Compound; Space group; Method; Calculated bandgap [eV]
VMoN2; R-3m; DFT (LDA); 0.00